Within DFT-PBEsol, ThFe2Si2 (I4/mmm, no. 139) (uniaxial strain ε = -3.6% along [100]) is found to have a volume of 15.0 Å³ per atom.

HgMg2S2Te (P3m1, no. 156) (uniaxial strain ε = -0.5% along [0001]) was studied in hybrid DFT (HSE06), where its computed minimum direct band gap equals 0.401 eV, its E_strain equals 0.143 meV/atom and its σ (uniaxial, tension positive) equals -0.317 GPa.

Within DFT (r2SCAN), MgTiRh4Zn2 (P4/mmm, no. 123) (under +2.4% shear between [100] and [001]) is found to have a mean nearest-neighbor separation of 2.582 Å, a shortest bond length from Ti to its first coordination sphere of 2.572 Å and a distance from titanium to the furthest atom in its first coordination sphere of 2.637 Å.

Within HSE06+D3(BJ), C10H8BrN3O2 (P2_1/m, no. 11) (-2% isotropic strain within the (001) plane) is found to have a computed energy gap of 3.27 eV.

Within MACE-MPA-0 (machine-learned potential), Cd4S2SeTe (P3m1, no. 156) is found to have a volume of 29.9 Å³ per atom.

Within DFT (LDA), Ba2SrRhSe6 (Fm-3m, no. 225) is found to have a magnetic moment of 0.00 Bohr magnetons per atom.

PdRu6 (R-3m, no. 166) was studied in SG4, where its average DOS within approximately ±0.2 eV of the Fermi level equals 1.109 states/eV per atom.

Sr3Ca3SeTeS4 (C2, no. 5) was studied in DFT (LDA), where its computed energy gap equals 1.84 eV.

Ca4HgPb2 (R-3m, no. 166) was studied in DFT (r2SCAN), where its Voigt–Reuss–Hill shear modulus equals 24.51 GPa, its polycrystalline Young's modulus (Hill) equals 59.42 GPa, its single-crystal elastic constant C11 equals 67.49 GPa, its single-crystal elastic constant C12 equals 18.20 GPa, its single-crystal elastic constant C13 equals 18.12 GPa and its single-crystal elastic constant C33 equals 65.84 GPa.

Within DFT (LDA), Na2SeS (P6_3mc, no. 186) ((10-10)-plane biaxial strain: +1.6%, cell clamped out of plane) is found to have a me* of 0.30 m0.

CaAgTeF (P4/nmm) was studied in hybrid DFT (HSE06), where its computed energy gap equals 2.16 eV.

Pd3RuTe6 (Cm, no. 8) was studied in DFT (r2SCAN) (remark: doubtful: it includes the strain energy of another functional's geometry), where its formation energy per atom equals -0.19 eV atom⁻¹.

Y3PSb2 (P-3m1, no. 164) (+0.75% isotropic strain within the (0001) plane) was studied in rev-vdW-DF2, where its average DOS within approximately ±0.2 eV of the Fermi level equals 0.164 states/eV per atom.

InAl5Sb6 (Pm, no. 6) (-0.5% isotropic strain within the (001) plane) was studied in DFT-PBEsol, where its computed energy gap equals 0.95 eV.

CoAl2Sn2 (C2/m, no. 12) was studied in hybrid DFT (HSE06), where its average DOS within approximately ±0.2 eV of the Fermi level equals 0.299 states/eV per atom.

Nb2Se3 (P2_1/m, no. 11) (+3.6% isotropic strain within the (100) plane) was studied in PBEsol+D3(BJ)-ATM, where its average DOS within approximately ±0.2 eV of the Fermi level equals 0.510 states/eV per atom, its E_strain equals 25.33 meV/atom and its mean biaxial stress (tension positive) equals 5.497 GPa.

Ni3Pd (Imm2, no. 44) was studied in EAM (force field), where its bulk modulus B0 equals 145 GPa.

Within DFT (LDA), AlPO4 (Cmcm) (remark: doubtful: it includes the strain energy of another functional's geometry) is found to have a formation energy per atom of -2.93 eV atom⁻¹. When AlPO4 (phase not stated) is measured, the formation enthalpy is -1733.8 kJ/mol, or -2.9949 eV/atom (single crystal, 298 K).

Within PBEsol0, SnGeSc4Te8 (R3m, no. 160) is found to have a computed energy gap of 1.76 eV.

Within GAM, Nb2SnReSe8 (Cm, no. 8) (uniaxial strain ε = +0.75% along [010]) is found to have a computed energy gap of 0.00 eV.

Li2BaSiO4 (I-42m) (+1% biaxial strain in the (100) plane) was studied in r2SCAN+rVV10 (remark: doubtful), where its hole effective mass (harmonic mean over directions) equals 1.245 m0.

Within PET-OMat-S (machine-learned potential), CGeSi3 (Imm2) is found to have a minimum optical phonon frequency ω_min at the Γ point (imaginary modes negative) of 88.77 cm⁻¹.

Within MACE-MPA-0 (machine-learned potential), GaAl3N2P2 (P3m1) is found to have a volume of 15.6 Å³ per atom.

CsTaH6 (R-3, no. 148) was studied in DFT-PBEsol (remark: doubtful), where its me* equals 5.96 m0.